DFT results

Task: estimate the PBEsol+DMFT result for LaNiBi2 (space group #129).
Answer: largest lasting moment of a d shell in the paramagnet 0.097 μB, largest instantaneous moment of a d shell 0.964 μB and mass enhancement of the quasiparticles 1.236

Q: What does PBEsol+DMFT give for IrNiSi (space group #129) (at 1.5 GPa)?
A: The largest lasting moment of a d shell in the paramagnet is 0.089 μB, the largest instantaneous moment of a d shell is 0.984 μB and the mass enhancement of the quasiparticles is 1.147.

Task: estimate the PBEsol+DMFT result for RuBi2O6 (space group C2/m) (-1.6% biaxial strain in the (100) plane).
Answer: largest lasting moment of a d shell in the paramagnet 0.229 μB, largest instantaneous moment of a d shell 1.679 μB and mass enhancement of the quasiparticles 1.184

Task: estimate the PBEsol+DMFT result for Fe4Pt3Mn (space group C2/m).
Answer: largest lasting moment of a d shell in the paramagnet 3.237 μB and largest instantaneous moment of a d shell 3.486 μB

Q: What does PBEsol+DMFT give for Ru2RhCo4Ni (space group #123)?
A: The largest lasting moment of a d shell in the paramagnet is 0.472 μB, the largest instantaneous moment of a d shell is 1.577 μB and the mass enhancement of the quasiparticles is 1.643.

Q: What does PBEsol+DMFT give for Pb3TaTi2O9 (space group #164)?
A: The largest lasting moment of a d shell in the paramagnet is 0.189 μB, the largest instantaneous moment of a d shell is 1.248 μB and the mass enhancement of the quasiparticles is 1.313.

Q: What does PBEsol+DMFT give for VWS3Se (space group #156)?
A: The largest lasting moment of a d shell in the paramagnet is 0.558 μB, the largest instantaneous moment of a d shell is 1.836 μB and the mass enhancement of the quasiparticles is 1.548.

Task: estimate the PBEsol+DMFT result for Mn3P4 (space group #71).
Answer: largest lasting moment of a d shell in the paramagnet 3.489 μB and largest instantaneous moment of a d shell 3.647 μB

Task: estimate the PBEsol+DMFT result for Fe3MnPtNi7 (space group #47).
Answer: largest lasting moment of a d shell in the paramagnet 3.635 μB and largest instantaneous moment of a d shell 3.788 μB

Q: What does PBEsol+DMFT give for MnTiCl6 (space group #148)?
A: The largest lasting moment of a d shell in the paramagnet is 4.849 μB and the largest instantaneous moment of a d shell is 4.864 μB.

Task: estimate the PBEsol+DMFT result for CuPbF6 (space group P-31c).
Answer: largest lasting moment of a d shell in the paramagnet 0.946 μB and largest instantaneous moment of a d shell 0.983 μB

Q: What does PBEsol+DMFT give for MoAs2 (space group Cmc21) (+2% biaxial strain in the (001) plane)?
A: The largest lasting moment of a d shell in the paramagnet is 0.097 μB, the largest instantaneous moment of a d shell is 1.743 μB and the mass enhancement of the quasiparticles is 1.118.

Task: estimate the PBEsol+DMFT result for VCrFe4Pt18 (space group #139) (-0.8% biaxial strain in the (001) plane) (remark: not the ground state).
Answer: largest lasting moment of a d shell in the paramagnet 3.469 μB and largest instantaneous moment of a d shell 3.717 μB

Task: estimate the PBEsol+DMFT result for V2Au (space group #139).
Answer: largest lasting moment of a d shell in the paramagnet 0.266 μB, largest instantaneous moment of a d shell 1.960 μB and mass enhancement of the quasiparticles 1.379

Task: estimate the PBEsol+DMFT result for Fe3CoMnNi (space group #99) (+1.6% biaxial strain in the (001) plane).
Answer: largest lasting moment of a d shell in the paramagnet 2.324 μB and largest instantaneous moment of a d shell 2.627 μB

Q: What does PBEsol+DMFT give for C14H16Cu2N8S4 (space group #2)?
A: The largest lasting moment of a d shell in the paramagnet is 0.112 μB and the largest instantaneous moment of a d shell is 0.434 μB.